Within LDA on r²SCAN+rVV10 geometries, a free-standing (101) slab of tetragonal (P42/nmc) Hf0.5Zr0.5O2 with 6 cation layers (indexed on a 3.6 × 3.6 × 5.2 Å cell, Hf and Zr in alternate planes, with 2 H2O taken up on each face per 45 Å² cell) (remark: the same calculation in r2SCAN+rVV10 missed its lab check) is found to have a specific surface energy (mean of both faces, relative to the crystal and free H2O at 0 K) of 0.23 J m⁻².